First-principles data

MoO2 [Pnma, #62] by r2SCAN+U => bare plasma frequency ω_pl 0.53 eV, square root of the mean-square Fermi velocity 1.62 ×10⁵ m/s, interconnect figure of merit ρλ 325 ×10⁻¹⁶ Ω m², minimum plasma frequency 0.42 eV, Drude plasma energy (maximum over directions) 0.70 eV, electrical resistivity times electron mean free path (ρ·λ) for transport along the best axis 222 ×10⁻¹⁶ Ω m²
Sn2CoNb6 [P-62m, #189] by r2SCAN meta-GGA => bare plasma frequency ω_pl 2.46 eV, square root of the mean-square Fermi velocity 3.00 ×10⁵ m/s, interconnect figure of merit ρλ 25.5 ×10⁻¹⁶ Ω m², minimum plasma frequency 2.10 eV, Drude plasma energy (maximum over directions) 3.04 eV, electrical resistivity times electron mean free path (ρ·λ) for transport along the best axis 17.4 ×10⁻¹⁶ Ω m²
SnLaGe2 [P4/mmm, #123] by r2SCAN meta-GGA => bare plasma frequency ω_pl 6.97 eV, square root of the mean-square Fermi velocity 8.98 ×10⁵ m/s, interconnect figure of merit ρλ 9.85 ×10⁻¹⁶ Ω m², minimum plasma frequency 6.44 eV, Drude plasma energy (maximum over directions) 7.22 eV, electrical resistivity times electron mean free path (ρ·λ) for transport along the best axis 9.25 ×10⁻¹⁶ Ω m²
In5Hf2 [P4/mbm, #127] by r2SCAN meta-GGA => bare plasma frequency ω_pl 3.37 eV, square root of the mean-square Fermi velocity 4.79 ×10⁵ m/s, interconnect figure of merit ρλ 22.0 ×10⁻¹⁶ Ω m², minimum plasma frequency 2.16 eV, Drude plasma energy (maximum over directions) 4.97 eV, electrical resistivity times electron mean free path (ρ·λ) for transport along the best axis 10.4 ×10⁻¹⁶ Ω m²
Cu2Sr3 [R-3, #148] by r2SCAN meta-GGA => bare plasma frequency ω_pl 2.28 eV, square root of the mean-square Fermi velocity 3.33 ×10⁵ m/s, interconnect figure of merit ρλ 33.5 ×10⁻¹⁶ Ω m², minimum plasma frequency 2.15 eV, Drude plasma energy (maximum over directions) 2.54 eV, electrical resistivity times electron mean free path (ρ·λ) for transport along the best axis 28.7 ×10⁻¹⁶ Ω m²
Zn10Cu2Mg [Fmmm, #69] by r2SCAN meta-GGA => bare plasma frequency ω_pl 6.40 eV, square root of the mean-square Fermi velocity 8.72 ×10⁵ m/s, interconnect figure of merit ρλ 11.3 ×10⁻¹⁶ Ω m², minimum plasma frequency 5.66 eV, Drude plasma energy (maximum over directions) 6.78 eV, electrical resistivity times electron mean free path (ρ·λ) for transport along the best axis 10.2 ×10⁻¹⁶ Ω m²
Mn6ErGe6 [P6/mmm, #191] by r2SCAN meta-GGA => bare plasma frequency ω_pl 2.05 eV, square root of the mean-square Fermi velocity 3.23 ×10⁵ m/s, interconnect figure of merit ρλ 39.3 ×10⁻¹⁶ Ω m², minimum plasma frequency 1.24 eV, Drude plasma energy (maximum over directions) 2.36 eV, electrical resistivity times electron mean free path (ρ·λ) for transport along the best axis 30.5 ×10⁻¹⁶ Ω m²
PtNiSrSi2 [I-4m2, #119] by r2SCAN meta-GGA => bare plasma frequency ω_pl 5.15 eV, square root of the mean-square Fermi velocity 5.71 ×10⁵ m/s, interconnect figure of merit ρλ 11.0 ×10⁻¹⁶ Ω m², minimum plasma frequency 4.97 eV, Drude plasma energy (maximum over directions) 5.24 eV, electrical resistivity times electron mean free path (ρ·λ) for transport along the best axis 9.97 ×10⁻¹⁶ Ω m²
NiPtRhO6 [P-31c] by r2SCAN+U => bare plasma frequency ω_pl 1.28 eV, square root of the mean-square Fermi velocity 1.46 ×10⁵ m/s, interconnect figure of merit ρλ 47.0 ×10⁻¹⁶ Ω m², minimum plasma frequency 1.27 eV, Drude plasma energy (maximum over directions) 1.31 eV, electrical resistivity times electron mean free path (ρ·λ) for transport along the best axis 43.8 ×10⁻¹⁶ Ω m²
MnPb2CsBr8 [P-1, #2] by r2SCAN+U+rVV10 => bare plasma frequency ω_pl 1.32 eV, square root of the mean-square Fermi velocity 3.66 ×10⁵ m/s, interconnect figure of merit ρλ 105 ×10⁻¹⁶ Ω m², minimum plasma frequency 0.21 eV, Drude plasma energy (maximum over directions) 1.77 eV, electrical resistivity times electron mean free path (ρ·λ) for transport along the best axis 62.0 ×10⁻¹⁶ Ω m²
InPt6Zr [P4/mmm, #123] by r2SCAN meta-GGA => bare plasma frequency ω_pl 3.59 eV, square root of the mean-square Fermi velocity 4.06 ×10⁵ m/s, interconnect figure of merit ρλ 17.6 ×10⁻¹⁶ Ω m², minimum plasma frequency 3.48 eV, Drude plasma energy (maximum over directions) 3.65 eV, electrical resistivity times electron mean free path (ρ·λ) for transport along the best axis 17.5 ×10⁻¹⁶ Ω m²
Mn2La2C3 [C2/m, #12] by r2SCAN meta-GGA => bare plasma frequency ω_pl 2.65 eV, square root of the mean-square Fermi velocity 2.96 ×10⁵ m/s, interconnect figure of merit ρλ 21.5 ×10⁻¹⁶ Ω m², minimum plasma frequency 2.00 eV, Drude plasma energy (maximum over directions) 3.59 eV, electrical resistivity times electron mean free path (ρ·λ) for transport along the best axis 12.2 ×10⁻¹⁶ Ω m²
Cu5Pd6Ti [Cmmm, #65] by r2SCAN meta-GGA => bare plasma frequency ω_pl 4.25 eV, square root of the mean-square Fermi velocity 5.25 ×10⁵ m/s, interconnect figure of merit ρλ 15.4 ×10⁻¹⁶ Ω m², minimum plasma frequency 3.78 eV, Drude plasma energy (maximum over directions) 4.68 eV, electrical resistivity times electron mean free path (ρ·λ) for transport along the best axis 13.1 ×10⁻¹⁶ Ω m²
Zn2Pd3Hf [P-3m1, #164] by r2SCAN meta-GGA => bare plasma frequency ω_pl 4.56 eV, square root of the mean-square Fermi velocity 5.03 ×10⁵ m/s, interconnect figure of merit ρλ 12.7 ×10⁻¹⁶ Ω m², minimum plasma frequency 3.69 eV, Drude plasma energy (maximum over directions) 4.94 eV, electrical resistivity times electron mean free path (ρ·λ) for transport along the best axis 11.0 ×10⁻¹⁶ Ω m²
RhRuMnHf [F-43m, #216] by r2SCAN meta-GGA => bare plasma frequency ω_pl 2.84 eV, square root of the mean-square Fermi velocity 2.98 ×10⁵ m/s, interconnect figure of merit ρλ 20.6 ×10⁻¹⁶ Ω m²
ordered ScTe0.5Se0.5 [R-3m, #166] by r2SCAN meta-GGA => bare plasma frequency ω_pl 2.98 eV, square root of the mean-square Fermi velocity 3.66 ×10⁵ m/s, interconnect figure of merit ρλ 23.1 ×10⁻¹⁶ Ω m², minimum plasma frequency 1.76 eV, Drude plasma energy (maximum over directions) 3.42 eV, electrical resistivity times electron mean free path (ρ·λ) for transport along the best axis 17.9 ×10⁻¹⁶ Ω m²